Calculated properties

formula  system  theory  remark  E° vs SHE [V]
half-reaction [As(C2O4)(OH)4]⁻(aq) + 2 H⁺(aq) + 2 e⁻ → [As(C2O4)(OH)2]⁻(aq) + 2 H2O  ligand, in any protonation state: oxalate  ωB97M-V/SMD//B3LYP-D4 with 12 explicit outer waters plus a DLPNO-CCSD(T) correction found without them  the method's mean absolute error on like measurements is 0.08 V  0.66
aqueous reduction reaction [WOCl(OH)3(H2O)]⁻ + H⁺ + e⁻ ⟶ [WCl(OH)4(H2O)]⁻  -  PBE0-D3(BJ)/SMD//B3LYP-D4 with 12 explicit outer waters  the method's mean absolute error on like measurements is 0.19 V  -0.74
the aqueous half-reaction [GeF(OH)3(H2O)] + 2 e⁻ ⇌ [GeOF(OH)]²⁻ + 2 H2O  -  ωB97M-V/SMD//B3LYP-D4 with no outer waters and a literature proton hydration energy  this method missed its lab check; the method's mean absolute error on like measurements is 0.49 V  -1.03
the aqueous half-reaction [AsO3(C6H5O2)]²⁻ + 2 H⁺ + 2 e⁻ ⇌ [AsO(C6H4O2)(OH)]²⁻ + H2O  ligand, in any protonation state: catecholate  PBE0-D3(BJ)/SMD//B3LYP-D4 with 12 explicit outer waters  the method's mean absolute error on like measurements is 0.19 V  0.36
aqueous half-reaction [Cu(C5HF6O2)(H2O)4]⁺ + e⁻ → [Cu(C5HF6O2)(H2O)2] + 2 H2O  ligand, in any protonation state: hexafluoroacetylacetonate  ωB97M-V/C-PCM//B3LYP-D4 with no outer waters and a literature proton hydration energy  the same calculation in ωB97M-V/SMD missed its lab check  0.57
aqueous [VOF3(H2O)]⁻/[VF3(OH)(H2O)2]⁻ couple (H2O, one H⁺ and one e⁻ consumed)  -  ωB97M-V/SMD//B3LYP-D4 with no outer waters  this method missed its lab check; the method's mean absolute error on like measurements is 0.49 V  0.24
the aqueous half-reaction [GeF(OH)3(H2O)] + 2 H⁺ + 2 e⁻ ⇌ [GeF(OH)(H2O)2] + H2O  -  ωB97M-V/SMD//B3LYP-D4 with no outer waters  this method missed its lab check; the method's mean absolute error on like measurements is 0.49 V  -0.21
aqueous half-reaction [VOF3(OH)(H2O)]⁻ + e⁻ ⇌ [VOF3(OH)]²⁻ + H2O  -  r²SCAN-D4/SMD//B3LYP-D4 with 12 explicit outer waters  the method's mean absolute error on like measurements is 0.30 V  0.26
[Ni(HO2)(H2O)5]²⁺/[Ni(HO2)(H2O)5]⁺ couple in aqueous solution  ligand, in any protonation state: peroxide  ωB97M-V/SMD//B3LYP-D4 with 12 explicit outer waters  the method's mean absolute error on like measurements is 0.19 V; a ligand is largely a radical, so the oxidation state is only formal  1.15